compound; symmetry; functional; remark; piezoelectric stress coefficient (e15) [C/m²]; piezoelectric stress coefficient (e31) [C/m²]; piezoelectric stress coefficient (e33) [C/m²]
MnK6S4; P6_3mc; r2SCAN+rVV10 and HSE06; signs depend on the cell's orientation; 0.05; 0.13; -0.37